Compound & Symmetry & Case & Functional & Remark & Result \\
\hline
Ni3Ag5Au4In4 & P-43m & - & PBEsol & - & DOS near EF (about ±0.4 eV) 0.403 states/eV per atom \\
C2 F1 K1 O6 Pb2 & P6_3/mmc, #194 & two-dimensional structure, thickness of 2 layers & r2SCAN+D3(BJ) & - & direction-averaged hole mass mh (harmonic mean) 1.943 mₑ \\
Al1 Au1 Ca1 & P-62m, #189 & - & r2SCAN & - & enthalpy of formation -0.70 eV atom⁻¹ \\
Rh5 V1 & Amm2, #38 & - & GAM & - & DOS near EF (about ±0.4 eV) 1.222 states/eV per atom \\
La2 O1 & P4/mmm, #123 & (110) surface, 7.7 Å thick layer & r2SCAN+SOC & doubtful: it includes the strain energy of another functional's geometry & surface energy σ 0.70 J m-2 \\
Ga4 Mn2 Sc1 & I4/mmm, #139 & (101) surface, 7.9 Å thick layer & PBEsol & - & work function Φ 4.69 eV \\
Au1 Cr4 In1 S8 & F-43m, #216 & neutral Au antisite on the Cr site (Au_Cr), supercell size: 28 atoms & CAM-B3LYP & doubtful: the moment doesn't fit the electron count, so bands are partly filled on this k-mesh & total spin magnetic moment of the cell 19.5 Bohr magnetons; largest atomic spin magnetic moment 3.032 Bohr magnetons \\
Hf3 Rh1 S6 & R-3, #148 & (11-20) surface, 9.1 Å thick layer & HSE06 & - & DOS near EF (about ±0.2 eV) 0.218 states/eV per atom \\
Au1 O1 Sc3 & I4/mcm, #140 & neutral vacant Au site (Va_Au), 30 atoms per supercell, pure elements as reference & r2SCAN & - & ΔEf 4.35 eV \\
Nb1 Ta2 W5 & I4/mmm, #139 & (100) surface, 4.5 Å thick layer & HSE06 & - & work function Φ 4.72 eV \\
Ca3 Cu7 Mg1 Zn1 & R3m, #160 & - & HSE06 & - & computed energy band gap 0.00 eV \\
Al1 Cu5 Ni6 & Immm, #71 & - & EAM (force field) & - & bulk modulus 124 GPa \\
Ag1 In5 La6 & - & thin film exposing the (010) face, approximately 8 Å thick, {110} in cubic notation, with tin replacing the outermost indium & HSE06 & - & computed energy band gap 0.00 eV \\
Ag1 Al3 Co1 Ni1 & I4/mmm, #139 & - & MACE-MPA-0 (machine-learned potential) & - & average volume per atom 13.3 Å³/atom \\
As1 Ni1 Zn1 & F-43m, #216 & neutral vacant As site (Va_As), supercell size: 24 atoms & PBEsol & - & DOS near EF (about ±0.4 eV) 0.444 states/eV per atom \\
BaRhAl6 & P4/mmm & Si substituting for Al (next to 5 Al), 1 in 24 & PET-OMAD-S (machine-learned potential) & - & ΔE_sub -0.64 eV \\